Calculated properties

amorphous Zr28Hf27La23Ti22 oxide / r2SCAN meta-GGA (remark: a learned potential made the glass) / total dielectric constant (electronic + ionic): 23.0
a-Se64.5As24Si11.5 / HSE06 hybrid DFT (remark: a learned potential made the glass) / computed band gap (tail states excluded): 2.52 eV
a-N37Si63 (ρ = 2.833 g/cm³) / r²SCAN+rVV10 (remark: a learned potential made the glass) / Young's modulus: 189 GPa / average coordination number: 3.66 / mean bond length: 1.976 Å / energy of formation: -0.537 eV/atom / pressure: 2.9 GPa
a-SiO1.58N0.28 / r²SCAN with HSE06's shift (remark: a learned potential made the glass) / computed Tauc-plot optical bandgap: 6.74 eV / refractive index (633 nm): 1.566